Computed values

[r²SCAN+rVV10] wurtzite ZnO(0001) slab between two CoAl(110) contacts held at equal potential, 8 cation planes thick, CsCl-type CoAl strained to fit the film, single domain (remark: not checked against measurements; an interface reacted): through-thickness strain in the middle of the film relative to bulk strained to the same in-plane lattice = 0.4 %
[GGA-PBEsol] bare (111)-oriented Rh, band of the symmetric C-H stretch of CH3 bonded to In (2 modes per cell) at the reacting site after the step InMe3 → InMe2* + Me*, cell area 1.0 nm² (remark: the product may have lower forms): avg. bond length (stretching bonds) = 1.101 Å
[LAK on r²SCAN geometries] amorphous indium zinc oxide with an atomic In:Zn ratio of 2:1, In atom (bonded to 5 O; 3.84 Å from the defect) at an O vacancy holding one H (charge -1; as H on metal; the missing O was bonded to 3 In; nearest metals In at 1.8 Å, In at 2.0 Å, In at 3.0 Å, In at 3.5 Å and Zn at 3.5 Å) (remark: such values missed their lab check, which had only other elements; a learned potential made the glass; it may ionize in a larger cell; metals trap two of the electrons, and in HSE06 such forms are almost never as stable as charge +1; includes a lasting rearrangement of the glass): ¹¹⁵In quadrupole coupling C_Q (eQV_zz/h) = 82 MHz
[r²SCAN+rVV10] hydroxylated α-Al₂O₃(0001) (15.3 bridging OH/nm²), Al atom (in AlHO; bonded to O, and to 3 O of the surface) of the adsorbed product of the step (O)2AlMe* + H2O → (O)2Al(OH)* + CH4 (earlier: AlMe3 monomer binds at O-H and loses Me as CH4, then the grafted group loses Me as CH4 to another O-H), surface coverage 0.73 nm⁻² (remark: the product may have lower forms): height relative to the topmost heavy atom of the surface before adsorption = 0.6 Å
[RPBE on rescaled r²SCAN geometries] tantalum phosphide in I4₁md, isolated 1.14 nm thick (001) slab, 8 atomic planes, different top and bottom terminations (top: Ta), ordered array of 9 H adatoms per nm² on the upper surface, at 300 K, current flow in the poorer-conducting in-plane ⟨100⟩ direction (remark: not checked against measurements): ballistic-limit G/W = 4.39 G₀/nm, area-specific ballistic conductance G_bal/A = 0.296 ×10¹⁵ S/m², area-normalized ballistic conductance relative to bulk = 5.88, conductivity ratio σ/σ_bulk assuming equal, constant relaxation times = 3.32
[r²SCAN] rhodium aluminide in Pm3̄m, vacancy-mediated migration of osmium, replacing rhodium, with a rhodium-site vacancy as its partner (remark: this method missed its lab check): extrinsic diffusion activation energy (fixed vacancy concentration) = 4.86 eV
[HSE06 ΔSCF] amorphous HfO2 on amorphous InGaZnO4, Hf atom (bonded to 6 O at 1.98 to 2.29 Å; 2.3 Å from the defect's centre; 0.5 Å into the amorphous HfO2 from the interface) at an O vacancy (charge +2; 0.9 Å into the amorphous InGaZnO4 from the interface) in a stack (remark: atoms' shifts narrowly missed their lab check; one small model of the interface; includes a wider rearrangement of the stack; the frozen core made Hf's shifts 21% too large in test molecules): ΔBE (Hf 4f, same atom, with defect minus without) = 0.53 eV
[PBE0-D3(BJ) on a saddle from the learned potential OrbMol-v2] the gas-phase protolysis Ta(NH2)3Br2 + NH3 → Ta(NH2)4Br + HBr (remark: not checked against measurements; DFT didn't confirm this saddle): relative electronic energy ΔE of the singlet TS (separated reactants as zero) = 34.4 kJ mol⁻¹
[r²SCAN+rVV10] InP(110) surface without adsorbates, neutral Cd atom on In's site, 1.47 nm² surface cell (remark: this method missed its lab check): E_seg (layer 6 → top layer), negative if favorable = -0.34 eV, segregation energy, 6th atomic layer → 2nd atomic layer (negative = favourable) = -0.01 eV, E_seg (layer 6 → layer 3), negative if favorable = -0.04 eV, segregation energy from layer 6 to layer 4, negative if favorable = -0.01 eV
[r²SCAN] H interstitial close to the Si(001)/SiO₂ interface, 0.4 Å from interface 1 in a-SiO₂, bonded to 1 O for q = +1 and to 1 Si for q = -1 (remark: one site in one model; a metastable level in HSE06; its rebonding leaves an atom further out short of a bond; the same calculation in HSE06 missed its lab check): +1/0 trap level above the silicon valence band edge = 0.51 eV, 0/-1 trap level above the silicon valence band edge = 0.51 eV
[r²SCAN] amorphous In-Ga-Zn-O (In:Ga:Zn = 4:1:1), 102 O atoms, defect-free, melt-quenched sample 7 (remark: not checked against measurements; a learned potential made the glass): mean initial-state 1s binding energy of the 21 O atoms bound to 4 In minus that of all O atoms = 0.05 eV, mean initial-state O 1s BE shift from the all-site mean for the 7 sites with 1 In, 1 Ga and 1 Zn nearest neighbours = 0.03 eV
[optB88-vdW//rev-vdW-DF2] step SiCl₃CH₃* → CH₃* + SiCl₃* on the (131) surface of C54-TiSi₂ (a < b < c) with Si/Ti termination (remark: the same calculation in rev-vdW-DF2 missed its lab check; the path may rise further; only an estimate, as no saddle converged; further bonds break past the saddle): E_TS − E_IS, with the adsorbed reactant as initial state = 0.65 eV, transition-state level on the energy profile, with the gas-phase reactant as zero = -0.39 eV
[r²SCAN ΔSCF] amorphous In-Ga-Zn oxide (In:Ga:Zn = 2:1:2), metal with a share of the trapped electrons at an O vacancy (charge 0) (remark: not checked against measurements; a learned potential made the glass; some sites may ionize in a larger cell; some sites include a lasting rearrangement of the glass): site-averaged Zn 2p CLS (12 Zn sites, site BE minus mean Zn BE in the defect-free film) = 0.10 eV, lowest Zn 2p binding energy shift among 12 Zn sites with respect to the Zn average in the defect-free film = -0.26 eV, Zn 2p BE shift vs. the defect-free film's Zn mean (highest of 12 sites occupied by Zn) = 0.51 eV, 1σ of the Zn 2p CLS (N = 12 sites with Zn as that atom) = 0.25 eV
[r²SCAN] m-hafnium oxide, carbon–vacancy complex (CO–VO), at O sites with 4 Hf neighbors (average 2.20 Å) and 3 Hf neighbors (average 2.08 Å), spin moment 0 μB in the +2 charge state and 1 μB in the +1 charge state, with the +1 charge state in a metastable structure (remark: it has rearranged away from the named sites; one charge is never the lowest (negative U); one vibration describes it poorly; from an extrapolated curve; such barriers missed their lab check, and real ones can be far lower): classical thermal barrier for electron capture from the 1D configuration-coordinate model, starting charge state +2 = 0.01 eV, Marcus barrier for conduction-band electron capture by the +2 charge state = 0.01 eV
[r²SCAN on HSE06 geometries] hafnon (hafnium silicate), fluorine–vacancy complex (FO–VO), charge 0, spin 1/2, about Cs symmetry, nucleus: O with 1 Si at 1.63 Å and 2 Hf at 2.13 to 2.24 Å, 2.97 Å from the atom with the most spin (remark: this charge is never the stable one; in a test radical the isotropic part was over 25% off the all-electron value): ¹⁷O A_iso = -8.01 MHz, ¹⁷O dipolar hyperfine coupling T (A∥ = a_iso + 2T) = -1.43 MHz
[RPBE//r²SCAN+rVV10] clean Ag(111) surface after uptake of 13.9 Br atoms/nm², reaction Br(g) → Br(surface), 0.86 nm² surface cell (remark: r2SCAN+rVV10 missed its lab check; a rebuilt layer, which a real surface needn't reach): mean energy change of the reaction on going from zero to this coverage = -1.90 eV
[rev-vdW-DF2] Al(C2H5)2(dmap) adsorbed on Al/Cu-terminated η2-CuAl(001) (axes b < c < a), dmap: 1-dimethylamino-2-propoxide: longest C-C bond length in the adsorbate = 1.54 Å, aluminum–oxygen bond length in the adsorbate = 1.90 Å, carbon–oxygen bond length in the adsorbate = 1.45 Å, maximum C-N bond length within the adsorbate = 1.50 Å
[r²SCAN ΔSCF on r²SCAN+rVV10 geometries] α-cristobalite SiO₂(101) with 4.9 Q³ silanols/nm², Y atom (in C12H14O3Y; bonded to 9 C, and to 2 O of the surface) of the adsorbed product of the step O-Y(MeCp)2* + O3 → O-Y(MeCp)(MeCpO3)* (earlier: Y(MeCp)3 binds at O-H and loses MeCp as MeCpH), surface coverage 0.61 nm⁻² (remark: its lab check passed, but had no case like this; its calibration, in a metal, may not carry over; the product may have lower forms; less sure for a transition metal in a compound): Y 3d5/2 binding energy (referenced to the vacuum level of the adsorbate-free surface, calibrated to one measured line) = 162.30 eV
[r²SCAN] amorphous indium zinc oxide with an atomic In:Zn ratio of 1:3, In atom (bonded to 5 O; 2.99 Å from the defect) at interstitial H (charge -1; as a hydroxyl; nearest metals Zn at 2.4 Å, Zn at 2.9 Å, In at 2.9 Å, Zn at 2.9 Å and In at 3.0 Å) (remark: such values missed their lab check, which had only other elements; a learned potential made the glass; it may ionize in a larger cell; metals trap two of the electrons, and in HSE06 such forms are almost never as stable as charge +1; includes a lasting rearrangement of the glass): ¹¹⁵In quadrupole coupling C_Q (eQV_zz/h) = -181 MHz, electric-field-gradient (EFG) asymmetry η = 0.22
[ωB97M-V/C-PCM//B3LYP-D4] Si–N bond cleavage by F⁻ in the silicon nitride cluster model SiF₃-N(SiH₃)₂ in aqueous solution, associative pathway, 6 additional explicit waters, etchant concentration 1 mol/L (remark: this method missed its lab check; no saddle was found, so a constrained structure stands in for it): Gibbs free energy of the first transition state (Si-F bond formation) relative to the separated reactants at 25 °C = 30.2 kJ mol⁻¹
[r²SCAN] In₂O₃ in the amorphous state, O atom (bonded to 4 In; 3.68 Å from the defect) at an O vacancy (charge +2; the missing O was bonded to 3 In; nearest metals In at 2.1 Å, In at 2.2 Å, In at 2.4 Å, In at 2.8 Å and In at 3.3 Å) (remark: not checked against measurements; a learned potential made the glass; without the cell's charged background, about 0.2 eV higher per unit of positive charge; with the core hole its sign may differ): ΔE_B(O 1s, initial state) with respect to the pristine-film O average = 0.30 eV, O 1s binding energy shift in the initial-state approximation, relative to the same atom without the defect = 0.39 eV
[r²SCAN] gallium phosphide, substitutional bismuth on the gallium site (BiGa): unpaired-electron count n_unp at a net charge of +2 = 0.0, unpaired-electron count n_unp at a net charge of +1 = 1, unpaired-electron count n_unp at a net charge of 0 = 0.0, on-site magnetic moment of Bi in the +1 charge state, integrated over the PAW sphere = 0.01 μB
[DD-PBE0 on HSE06 geometries] monoclinic gallium oxide, substitutional lithium on the gallium site (LiGa), charge -1, spin 1/2, on the Ga site with 4 O at a mean 1.84 Å, about Cs symmetry, nucleus: Ga with 4 O at 1.83 to 1.86 Å, 4.27 Å from the atom with the most spin (remark: the isotropic part lacks core polarization): Fermi contact term for ⁶⁹Ga = -3.57 MHz, dipolar hyperfine coupling T(⁶⁹Ga) (A∥ = A_iso + 2T) = 0.23 MHz
[GGA-PBEsol] bare (111)-oriented Ir, band of the C-C stretch of CH bonded to two C and Co (the lower in wavenumber of 2 such; one mode per cell) at the reacting site after the step CoCp(CO)2 → Co(C5H5)(CO)* + CO*, cell area 1.0 nm² (remark: such values missed their lab check in r2SCAN+rVV10; the product may have lower forms): band position (harmonic approximation) = 1124 1/cm
[LAK on r²SCAN geometries] amorphous In-Ga-Zn oxide (In:Ga:Zn = 1:1:4), Zn atom (bonded to 4 O; 3.44 Å from the defect) at an O vacancy (charge +2; the missing O was bonded to 4 Zn; nearest metals Zn at 1.9 Å, Zn at 2.0 Å, Zn at 2.2 Å, Zn at 2.5 Å and Zn at 3.4 Å) (remark: such values missed their lab check; a learned potential made the glass; includes a lasting rearrangement of the glass): C_Q(⁶⁷Zn) = 23.2 MHz
[HSE] ordered In₀.₅Al₀.₅P in P4̄m2, substitutional palladium on the indium site (PdIn): r_min(Pd–P), charge state q = +1 = 2.37 Å, displacement of Pd from the lattice site in charge state +1 = 0.02 Å, r_min(Pd–P), charge state q = 0 = 2.35 Å, displacement of Pd from the lattice site in charge state 0 = 0.05 Å, r_min(Pd–P), charge state q = -1 = 2.40 Å, displacement of Pd from the lattice site in charge state -1 = 0.01 Å
[r²SCAN+rVV10] diamond(100)-(2×1), with one H on each dimer atom, after adsorbing 15.8 O per nm², 1.01 nm² cell: total number of ruptured back bonds in the cell = 0
[PBEsol on r²SCAN geometries] purple plague in Fm3̄m, substitutional manganese on the aluminum site (MnAl) (remark: not checked against measurements): solution energy of Mn relative to bulk Mn and bulk Al = 1.39 eV
[r²SCAN] cubic SrTiO3 (Pm-3m) with F on 4.17% of the O sites (2.1×10²¹ cm⁻³), periodic array of neutral dopants, at the undoped r2SCAN lattice, no spin-orbit coupling (remark: not checked against measurements; forms that distort the whole host were lower): energy shift of the top of the valence band on doping, with the cores of the host atoms lined up = -0.081 eV, valence-band-edge spectral weight after doping = 85 %, F character at the top of the valence band = 0.1 %, shift of the conduction band minimum on doping, referenced to the host atomic cores = 0.128 eV, band-unfolding weight of the CBM state = 97 %, proportion of the CBM wavefunction residing on F = 0.0 %
[PBEsol on HSE06 geometries] SiO₂ on polar GaN surfaces, Ga dangling bond (backed by three N) with added O (charge +1; 0.3 Å into the GaN from the interface at the Ga face (0001) of GaN; nearest its centre are Ga at 0.9 Å, O at 0.9 Å and N at 1.8 Å) in a stack (remark: atoms' shifts narrowly missed their lab check; one small model of the interface): initial-state shift in the 2p binding energy of one gallium atom caused by the defect centered 0.9 Å away = 1.46 eV, initial-state shift in the 1s binding energy of one nitrogen atom caused by the defect centered 1.8 Å away = 1.85 eV, initial-state shift in the 1s binding energy of one nitrogen atom caused by the defect centered 2.4 Å away = 0.78 eV, initial-state shift in the 1s binding energy of one nitrogen atom caused by the defect centered 2.5 Å away = 0.89 eV, initial-state shift in the 2p binding energy of one gallium atom caused by the defect centered 3.0 Å away = 0.38 eV, defect-induced Ga 2p XPS binding energy shift in the initial-state approximation for the one atom of the lower-valued of 2 types located 3.1 Å from the center of the defect = 0.21 eV
[optB86b-vdW] a parallel bilayer of CdI2-type ZnCl2 in AbC BcA stacking, sites lettered from the bottom, anions in capitals (remark: not checked against measurements): total energy referenced to the AbC AbC stacking order = 1.12 meV per unit cell, vdW gap d_vdW (atomic plane to atomic plane) = 3.094 Å, interlayer shear mode (SM) frequency for rigid layers = 16.7 1/cm, rigid-layer LBM frequency = 36.8 1/cm
[GGA-PBEsol] Al-doped rocksalt ZnO with Al on 12.5% of cation sites and charge-compensating cation vacancies on 6.25%, fully relaxed, single Zn₃₉Al₆O₄₈ SQS (remark: the same calculation in r2SCAN+rVV10 missed its lab check): E − E_wz = 127.7 meV per formula unit